First-principles data

Formula, Case, Theory, Remark, "Band velocity relative to the undoped band's (corrected for the array's band folding, at the Fermi surface)", Spectral weight kept by the unfolded band (at the Fermi surface) [%], Share of the band on Al (at the Fermi surface) [%], Share of the band on the replaced atom before doping (at the Fermi surface) [%]
SiGe (F-43m) with Al replacing 3.12% of the Ge atoms (7.3×10²⁰ cm⁻³), "ordered alloy, neutral dopants in a periodic supercell, undoped r2SCAN lattice parameters, without SOC", LAK on r²SCAN geometries, not checked against measurements, 0.98, 92, 2.9, 1.8